{"compound": "Ge₄SSeTe₂", "space_group": "Pm, monoclinic", "system": "2 + 2 superlattice", "method": "hybrid DFT (HSE06)", "lowest photon energy hν with α ≥ 10 μm⁻¹ [eV]": 1.035, "optical reflectivity at a wavelength of 589 nm [%]": 42.33, "n at 589 nm": 4.357, "k at 589 nm": 1.233, "n at 193 nm": 1.119, "k at 193 nm": 2.331}
{"compound": "As₂LaO₂YZn₂", "space_group": "P2₁/m, monoclinic", "system": "2 + 2 superlattice", "method": "hybrid DFT (HSE06)", "lowest photon energy hν with α ≥ 10 μm⁻¹ [eV]": 2.970, "optical reflectivity at a wavelength of 589 nm [%]": 28.18, "n at 589 nm": 3.263, "k at 589 nm": 0.004, "n at 193 nm": 1.411, "k at 193 nm": 2.123}
{"compound": "cubic AsB", "method": "MGGAC", "lowest photon energy hν with α ≥ 10 μm⁻¹ [eV]": 4.110, "optical reflectivity at a wavelength of 589 nm [%]": 24.93, "n at 589 nm": 2.995, "k at 589 nm": 0.000, "n at 193 nm": 4.873, "k at 193 nm": 3.991, "experiment": "refractive index 3.04 (zincblende, at 908 nm)"}
{"compound": "CaO₆SrTi₂", "space_group": "P4/mmm, tetragonal", "system": "2 + 2 superlattice", "method": "hybrid DFT (HSE06)", "lowest photon energy hν with α ≥ 10 μm⁻¹ [eV]": 4.222, "optical reflectivity at a wavelength of 589 nm [%]": 14.24, "n at 589 nm": 2.212, "k at 589 nm": 0.000, "n at 193 nm": 2.254}
{"compound": "post-perovskite MgGeO3", "space_group": "Cmcm", "method": "hybrid DFT (HSE06)", "lowest photon energy hν with α ≥ 10 μm⁻¹ [eV]": 6.093, "optical reflectivity at a wavelength of 589 nm [%]": 8.829, "n at 589 nm": 1.845, "k at 589 nm": 0.000, "n at 193 nm": 2.091, "k at 193 nm": 0.207, "experiment": "MgGeO3 (phase not stated): refractive index 1.741 (at 589 nm, least principal value)"}
{"compound": "ordered La₂Se₁.₅S₁.₅", "space_group": "Pm, monoclinic", "system": "1 + 1 superlattice", "method": "DFT-PBEsol", "lowest photon energy hν with α ≥ 10 μm⁻¹ [eV]": 2.361, "optical reflectivity at a wavelength of 589 nm [%]": 29.61, "n at 589 nm": 3.367, "k at 589 nm": 0.250, "n at 193 nm": 1.957, "k at 193 nm": 2.182}
{"compound": "Ba₂BrCINP", "space_group": "Cm, monoclinic", "system": "1 + 1 superlattice", "method": "evGW0@r2SCAN", "lowest photon energy hν with α ≥ 10 μm⁻¹ [eV]": 4.855, "optical reflectivity at a wavelength of 589 nm [%]": 9.845, "n at 589 nm": 1.915, "k at 589 nm": 0.000, "n at 193 nm": 1.994, "k at 193 nm": 0.732}
{"compound": "C₂CuRb", "space_group": "P4₂/mmc, tetragonal", "method": "MS-PBEl", "lowest photon energy hν with α ≥ 10 μm⁻¹ [eV]": 2.485, "optical reflectivity at a wavelength of 589 nm [%]": 15.16, "n at 589 nm": 2.275, "k at 589 nm": 0.003, "n at 193 nm": 1.512, "k at 193 nm": 0.384}
{"compound": "AgCdCuS₂Se₂Sn", "space_group": "C2, monoclinic", "system": "1 + 1 superlattice", "method": "DFT (r2SCAN)", "lowest photon energy hν with α ≥ 10 μm⁻¹ [eV]": 1.347, "optical reflectivity at a wavelength of 589 nm [%]": 20.70, "n at 589 nm": 2.365, "k at 589 nm": 0.779, "n at 193 nm": 2.130, "k at 193 nm": 1.813}
{"compound": "Pb2H2O2ClBr", "space_group": "P3m1", "method": "SCAN", "lowest photon energy hν with α ≥ 10 μm⁻¹ [eV]": 3.837, "optical reflectivity at a wavelength of 589 nm [%]": 14.92, "n at 589 nm": 2.259, "k at 589 nm": 0.000, "n at 193 nm": 1.866, "k at 193 nm": 1.576}